DFT results

Formula & Case & Theory & Remark & Result \\
\hline
amorphous InGaZnO$_4$ after uptake of one water molecule (molecular, or dissociative to give two OH) & Fermi level at the conduction band minimum, against water vapour & hybrid DFT (HSE06) & a learned potential made the glass; not checked against measurements, and a related check on crystals missed; without dispersion & standard deviation over sites beside voids of the formation energy (charge 0, as two hydroxyls) 0.31 eV; standard deviation over sites beside voids of the formation energy (charge 0, as a whole molecule) 0.22 eV \\
solid B3N3H12 (SMILES [BH2-]1[NH2+][BH2-][NH2+][BH2-][NH2+]1) & molecular crystal, space group Pbcm, 4 formula units per primitive cell & r²SCAN+rVV10//rev-vdW-DF2 & the same calculation in rev-vdW-DF2 missed its lab check on differences between like compounds; melting and decomposition are ignored & decadic logarithm of the saturation pressure p$_{sat}$ in Pa at 25 °C -5.9; decadic logarithm of the saturation pressure p$_{sat}$ in Pa at 175 °C 1.0; decadic logarithm of the saturation pressure p$_{sat}$ in Pa at 225 °C 2.4; decadic logarithm of the saturation pressure p$_{sat}$ in Pa at 275 °C 3.5; subl. temp. (VP = 1 mmHg) 489 K \\